PBEsol+D3 predicts that matlockite-type BaFCl (at 0.5 GPa) has a directional harmonic mean hole mass ⟨1/mh*⟩⁻¹ of 1.401 m_0. WC predicts that SrPbTi2O6 in P4/mmm (-2% [001] uniaxial strain) (remark: doubtful) has a directional harmonic mean hole mass ⟨1/mh*⟩⁻¹ of 1.619 m_0. r²SCAN+D3(BJ) predicts that SrPbF4 in P4/nmm (remark: doubtful) has a directional harmonic mean hole mass ⟨1/mh*⟩⁻¹ of 2.841 m_0. DFT (PBEsol) predicts that MgH2TeO5 in C2/c has a directional harmonic mean hole mass ⟨1/mh*⟩⁻¹ of 2.682 m_0, a G_VRH of 24.13 GPa, a Young's modulus (Voigt–Reuss–Hill average) of 60.57 GPa, a Poisson's ratio from the Hill-averaged bulk and shear moduli of 0.255 and a longitudinal sound speed in the polycrystalline material of 4.481 km/s. DFT (PBE) predicts that strontium zirconate (SrZrO3) in Cm (constrained to the CaZrO3 lattice) (remark: doubtful) has a directional harmonic mean hole mass ⟨1/mh*⟩⁻¹ of 3.470 m_0. DFT-LDA gives indium niobate (InNbO4) in Cmmm a directional harmonic mean hole mass ⟨1/mh*⟩⁻¹ of 1.915 m_0. DFT (PBE) predicts that aluminum antimonide (AlSb) ((111) in-plane biaxial strain of +1%) has a directional harmonic mean hole mass ⟨1/mh*⟩⁻¹ of 0.164 m_0, an E_strained − E_unstrained of 2.046 meV per atom and a ⟨σ∥⟩ (tension positive) of 1.072 GPa. When unstrained AlSb (F-43m) is measured, the hole mass is 0.4 m_e. DFT (PBEsol) gives MgZn5O6 in P3m1 (-1.5% [1-100] uniaxial strain) a directional harmonic mean hole mass ⟨1/mh*⟩⁻¹ of 0.580 m_0, an E_strained − E_unstrained of 1.043 meV per atom and a uniaxial stress σ (positive in tension) of -1.766 GPa. rev-vdW-DF2 predicts that MoWS4 in P-6m2 ((0001) in-plane biaxial strain of +0.8%) has a directional harmonic mean hole mass ⟨1/mh*⟩⁻¹ of 0.694 m_0, an E_strained − E_unstrained of 1.836 meV per atom and a ⟨σ∥⟩ (tension positive) of 2.209 GPa. DFT-LDA gives Sn2SSe in Pmn21 (+1.5% biaxial strain in the (010) plane) a directional harmonic mean hole mass ⟨1/mh*⟩⁻¹ of 0.286 m_0. r²SCAN+rVV10 gives lithium niobate (LiNbO3) in C2/m (+0.5% [010] uniaxial strain) (remark: doubtful) a directional harmonic mean hole mass ⟨1/mh*⟩⁻¹ of 1.472 m_0. PBE+D3(BJ) predicts that Zn6S2Se3Te in Cm (remark: doubtful) has a directional harmonic mean hole mass ⟨1/mh*⟩⁻¹ of 0.295 m_0. DFT (PBE) predicts that HfZr3O8 in Pmm2 ((100) in-plane biaxial strain of +1.6%) has a directional harmonic mean hole mass ⟨1/mh*⟩⁻¹ of 1.264 m_0. WC predicts that Ba2ZnH6 in I4/mmm has a directional harmonic mean hole mass ⟨1/mh*⟩⁻¹ of 0.289 m_0. DFT (PBEsol) gives lanthanum disilicate (La2Si2O7) in P2_1/m ((001) in-plane biaxial strain of +0.5%) a directional harmonic mean hole mass ⟨1/mh*⟩⁻¹ of 1.900 m_0, an E_strained − E_unstrained of 0.400 meV per atom and a ⟨σ∥⟩ (tension positive) of 0.903 GPa. DFT (PBEsol) predicts that Pb2HfTiO6 in P4mm ((110) in-plane biaxial strain of -1.6%) has a directional harmonic mean hole mass ⟨1/mh*⟩⁻¹ of 0.471 m_0, an E_strained − E_unstrained of 5.783 meV per atom and a ⟨σ∥⟩ (tension positive) of -4.236 GPa. PBE+D3(BJ) gives Ga2AlPAs2 in C2 a directional harmonic mean hole mass ⟨1/mh*⟩⁻¹ of 0.183 m_0. SCAN predicts that NaICl2 in R-3m has a directional harmonic mean hole mass ⟨1/mh*⟩⁻¹ of 1.568 m_0. DFT (PBEsol) gives InAlO3 in R32 ((11-20) in-plane biaxial strain of +1.6%) (remark: doubtful) a directional harmonic mean hole mass ⟨1/mh*⟩⁻¹ of 1.637 m_0. PBEsol+D3(BJ) predicts that Al4PAs3 in Pmm2 ((001) in-plane biaxial strain of +3%) has a directional harmonic mean hole mass ⟨1/mh*⟩⁻¹ of 0.248 m_0, an E_strained − E_unstrained of 12.83 meV per atom and a ⟨σ∥⟩ (tension positive) of 3.075 GPa. DFT (PBEsol) predicts that YScAlN3 in Imm2 (at 8 GPa) has a directional harmonic mean hole mass ⟨1/mh*⟩⁻¹ of 0.422 m_0. DFT (r2SCAN) gives SnSi3O8 in P3 (at 1.5 GPa) a directional harmonic mean hole mass ⟨1/mh*⟩⁻¹ of 2.330 m_0. DFT (PBEsol) predicts that titanium orthosilicate (TiSiO4) in P2_1/c (constrained to the SnSiO4 lattice) has a directional harmonic mean hole mass ⟨1/mh*⟩⁻¹ of 1.830 m_0. DFT (PBEsol) gives Ta2O5 in Pmm2 (-3.6% uniaxial strain along [010], other dimensions held) a directional harmonic mean hole mass ⟨1/mh*⟩⁻¹ of 1.900 m_0 and a uniaxial stress σ (positive in tension) of -13.48 GPa.